Crystal  System  Functional  Remark  Transition-state energy for polarization switching, relative to the initial polar state [meV per formula unit]
wurtzite AlN with Li on 4.17% of the cation sites and Ti on 8.33% of the cation sites  stress-free, one quasi-random Al42Ti4Li2N48 cell, lowest unconstrained path found for polarization reversal in 48 formula units  r²SCAN  not checked against measurements  66.2